Simulation summary

Q: What does harmonic transition-state theory on RPBE//rev-vdW-DF2 give for the surface reaction Zn(C2H5)2_ads → Zn(C2H5)_ads + C2H5_ads over Co(0001) (remark: it probably has a faster way to split; no saddle, as the path falls straight to the products; a reactant or product has no intact minimum)?
A: The log10 of the reverse rate constant in s⁻¹ at 300 °C, per site at unit coverages is 5.3.

Q: What does harmonic transition-state theory on rev-vdW-DF2 give for scission of chemisorbed SiN into N and Si adatoms on Si-terminated TaSi2(10-12) (remark: this method missed its lab check on barriers; the surface itself rearranges)?
A: The log10 of the reverse rate constant in s⁻¹ at 300 °C, per site at unit coverages is 6.1.

Task: estimate the harmonic transition-state theory on rev-vdW-DF2 result for the reaction Si2H6* + Cl* → SiH3SiH2* + HCl* on Si-terminated TiSi(210) (axes b < c < a) (remark: this method missed its lab check on barriers; the barrier may be too low, as DFT didn't follow the whole path; the barrier may be far too high, as the path may not begin at the reactant's lowest pose).
Answer: log10 of the reverse rate constant in s⁻¹ at 300 °C, per site at unit coverages 2.9

Task: estimate the harmonic transition-state theory on r2SCAN+rVV10//rev-vdW-DF2 result for the reaction Mo(C2H5)Cl3* → MoCl3* + C2H5* on Mo(110) (remark: the same calculation in rev-vdW-DF2 missed its lab check on barriers; only an estimate, as no saddle converged).
Answer: log10 of the reverse rate constant in s⁻¹ at 300 °C, per site at unit coverages 13.0

Q: What does harmonic transition-state theory on rev-vdW-DF2 give for Mo(NH3)I4* → Mo(NH2)(HI)I3* on the Mo/N-terminated β-Mo2N(001) surface (remark: this method missed its lab check on barriers; the program warned about an electronic state; close to its periodic image, so may depend on the cell's size; only an estimate, as no saddle converged; a reactant or product has no intact minimum)?
A: The base-10 logarithm of the reverse reaction rate constant in s⁻¹ at 300 °C is -2.7.

Q: What does harmonic transition-state theory on RPBE//rev-vdW-DF2 give for SiH2SiH2(ad) → 2 SiH2(ad) on RuSi(110) (CsCl type, Ru/Si-terminated)?
A: The log10 of the reverse rate constant in s⁻¹ at 300 °C, per site at unit coverages is 7.4.

Q: What does harmonic transition-state theory on rev-vdW-DF2 give for the Langmuir-Hinshelwood step hfac* + N2H4* → Hhfac* + NH2NH* on Cu(111) (Hhfac: hexafluoroacetylacetone (enol), hfac: hexafluoroacetylacetonate) (remark: this method missed its lab check on barriers)?
A: The log10 of the reverse rate constant in s⁻¹ at 300 °C, per site at unit coverages is 11.6.

Task: estimate the harmonic transition-state theory on optB88-vdW//rev-vdW-DF2 result for the reaction Ru(CH2CHCHCH2)(PhEt)* → Ru(cyclo[C(CH2CH2)CHCHCHCHCH])(CH2CHCHCH2)* + H* on Ru(10-15) (PhEt: ethylbenzene) (remark: the same calculation in rev-vdW-DF2 missed its lab check on barriers; a bond is so stretched that an adsorbate may be little more than its pieces; DFT didn't follow the whole path; further bonds break past the saddle).
Answer: log10 of the reverse rate constant in s⁻¹ at 300 °C, per site at unit coverages -6.0

Q: What does harmonic transition-state theory on r2SCAN+rVV10//rev-vdW-DF2 give for surface decomposition of WOCl2* to WCl2* + O* on the Si termination of tetragonal-phase WSi2(112) (remark: the same calculation in rev-vdW-DF2 missed its lab check on barriers; the surface itself rearranges)?
A: The log10 of the reverse rate constant in s⁻¹ at 300 °C, per site at unit coverages is 1.0.

Task: estimate the harmonic transition-state theory on optB88-vdW//rev-vdW-DF2 result for the reaction AlH(acac)* → Al(acac)* + H* on Al/Ir-terminated IrAl(110) (acac: acetylacetonate) (remark: the same calculation in rev-vdW-DF2 missed its lab check on barriers).
Answer: log10 of the reverse rate constant in s⁻¹ at 300 °C, per site at unit coverages 11.0

Task: estimate the harmonic transition-state theory on rev-vdW-DF2 result for Ta(NH)I3* → Ta(HI)NI2* on the N-terminated ε-TaN(10-11) surface (remark: this method missed its lab check on barriers; only an estimate, as no saddle converged; a reactant or product has no intact minimum).
Answer: base-10 logarithm of the reverse reaction rate constant in s⁻¹ at 300 °C 12.4

Q: What does harmonic transition-state theory on optB88-vdW//rev-vdW-DF2 give for the reaction Ni(Cp)* → Ni* + (Cp)* on Al/Ni-terminated NiAl(110) precovered with 12.8 Al per nm² (0.94 nm² cell) (remark: the same calculation in rev-vdW-DF2 missed its lab check on clean surfaces' barriers; the surface itself rearranges; the barrier may be too high, as the path starts above the reactants' lowest state; the saddle is mainly another motion than the bond's breaking)?
A: The log10 of the reverse rate constant in s⁻¹ at 300 °C, per site at unit coverages is 3.0.